ordered AgIn<sub>0.125</sub>Al<sub>0.875</sub>Te<sub>2</sub> (I-4); HSEsol; density: 5.53 g/cm³; energy above competing phases: 1 meV/atom
Li-Ba-Mg compound Li<sub>6</sub>Ba<sub>2</sub>Mg (C2/m); r²SCAN+rVV10; bulk modulus: 13 GPa
potassium telluride (K<sub>2</sub>Te<sub>3</sub>) (Pnma); HSE06; calculated band gap: 1.26 eV
Dy-Ir-Zn compound Dy<sub>2</sub>Ir<sub>2</sub>Zn (Immm), (112)-oriented surface; r2SCAN; work function: 3.57 eV
monoclinic Gd2O3 (C2/m), ion: O, by: vacancy, directions: 1; a search for hops corrected in HSE06 (with a learned potential, which alone relaxed some or all structures); migration barrier for O by vacancies along the easiest path, by HSE06: 0.38 eV
Ti5TaC3 (C2/m), (010) surface; the study of adsorption in HSE06+D4 (starting from r²SCAN's structures); adsorption energy of H by HSE06+D4: -1.35 eV; adsorption energy of N by HSE06+D4: -2.78 eV; adsorption energy of H less that of N by HSE06+D4: 1.43 eV
ordered Ge<sub>0.5</sub>Si<sub>0.5</sub>S<sub>2</sub> (I-4); an optimally tuned hybrid (PBE-based, with a spin-orbit correction); calculated excess of the least direct gap over the band gap, by the optimally tuned hybrid: 0.24 eV
chalcopyrite Ga<sub>0.5</sub>Al<sub>0.5</sub>P(211) slab; r2SCAN; surface energy: 1.17 J/m2